Calculated properties

We ran PBEsol+U on trigonal Eu2O2Se (No. 164) and found that its electronic density of states near the Fermi level (within about 0.2 eV) is 0.368 states/eV per atom, its spin polarisation in the vicinity of the Fermi level is 93.91 % and its maximum local spin moment is 5.942 μB.
We ran r2SCAN+SOC on trigonal Ge3Si2C (No. 156) and found that its electronic density of states near the Fermi level (within about 0.2 eV) is 0.060 states/eV per atom.